First-principles data

formula & space group & system & functional & remark & result & experiment \\
\hline
PbMg5(10-10) surface & P-62m, #189 & thickness t = 4.8 Å & PBEsol & - & workfunction 3.57 eV & - \\
alpha-Nb2C(100) surface & Pnma, #62 & thickness t = 21.7 Å & PET-MAD-S 1.6 (machine-learned potential) & - & surface formation energy 3.19 J/m² & - \\
SnSi2Ge3 & P3m1 & (11-20) surface, 6.2 Å film, hydrogen-capped & PBE & - & distance between the slab's top and bottom atomic planes, not counting H 4.371 angstrom; minimum pair distance r_min (H atoms omitted) 2.414 angstrom & - \\
ordered W0.25Mo0.75Te2 & Pm, #6 & - & PBE+D3(BJ) & - & cell parameter a 6.311 angstrom; lattice parameter b 3.469 angstrom; c-axis lattice parameter 13.28 angstrom; conventional unit-cell parameter β 94.17 degrees & - \\
MoW2Si6(001) surface & C222, #21 & thickness t = 13.3 Å & RPBE & doubtful: it includes the strain energy of another functional's geometry & surface formation energy 1.82 J/m² & - \\
altaite (PbTe) & - & (001) surface plane, thickness t = 9.7 Å & LDA & - & IP 4.75 eV & PbTe (Fm-3m): ionisation energy 5 eV (sum of gap and electron affinity) \\
Ti2SO & Imm2, #44 & - & PBEsol & - & V/N 12.2 Å3/atom & - \\
CoIrYSi2(100) surface & I-4m2, #119 & thickness t = 9.9 Å & PBE & - & theoretical energy gap 0.00 eV & - \\